{"compound": "HgCdSeTe", "space_group": "Pmm2", "system": "Pmm2 order with 67% unlike pairs", "method": "PET-OMat-S (machine-learned potential)", "energy relative to the ordered P-4m2 structure [meV atom⁻¹]": 1.491}
{"compound": "orthorhombic NiSiP2", "space_group": "Ima2", "method": "WC", "remark": "doubtful: it includes the strain energy of another functional's geometry", "energy relative to the ordered P-4m2 structure [meV atom⁻¹]": 36.61}
{"compound": "monoclinic Rb2CaMgSb2", "space_group": "P2_1/m", "method": "N12", "remark": "doubtful: it includes the strain energy of another functional's geometry", "energy relative to the ordered P-4m2 structure [meV atom⁻¹]": 11.34}
{"compound": "rhombohedral copper indium diselenide", "space_group": "R3m", "method": "HSE06 hybrid DFT", "remark": "doubtful: it includes the strain energy of another functional's geometry", "energy relative to the ordered P-4m2 structure [meV atom⁻¹]": 60.79}
{"compound": "BAlPSb", "space_group": "I212121", "method": "HSE06 hybrid DFT", "remark": "doubtful: it includes the strain energy of another functional's geometry", "energy relative to the ordered P-4m2 structure [meV atom⁻¹]": -32.12}
{"compound": "tetragonal Ga4NPAs2", "space_group": "I-42m", "method": "SOGGA11", "energy relative to the ordered P-4m2 structure [meV atom⁻¹]": -6.428}